Calculated properties

Fe on Y's site in cubic Y2O3 in Ia-3 (charge 0, spin 5/2, on the Y site with 6 O at a mean 2.28 Å, about S6 symmetry, nucleus: Fe with 6 O at 2.12 to 2.13 Å, part of the defect and with the most spin) was studied in HSE06 (remark: transition-metal guests' couplings missed their lab check; the orbital term is left out, and may be large), where its ⁵⁷Fe hyperfine principal value of smallest magnitude equals -21.0 MHz, its intermediate-magnitude eigenvalue of the iron-57 hyperfine A-tensor equals -21.0 MHz, its ⁵⁷Fe HFC tensor eigenvalue of greatest magnitude equals -21.2 MHz and its core contribution to A$_{iso}$(⁵⁷Fe) equals -30.3 MHz.